Computed values

formula  space group  functional  result
W2O5  Cmmm  r2SCAN+U  5d-projected local density of states at the Fermi level per eV per tungsten atom 0.27; 2p-projected local density of states at the Fermi level per eV per oxygen atom 0.051
Y3IrSe2  Fddd  r²SCAN  4d-projected local density of states at the Fermi level per eV per yttrium atom 0.89; 5d-projected local density of states at the Fermi level per eV per iridium atom 0.12; 4p-projected local density of states at the Fermi level per eV per selenium atom 0.13